First-principles data

PBEsol run on monoclinic lanthanum tantalate, point defect Sr_La, 1 out of 4 finished: net spin moment of the cell = 0.947 μB, largest spin moment on one atom = 0.129 μB
HSEsol run on C2Nb3P2Ti (P3m1), point defect Bi_P (next to 3 Nb and 3 Ti), 1 out of 8 finished: density of states within about 0.4 eV of the Fermi level = 0.230 states/eV per atom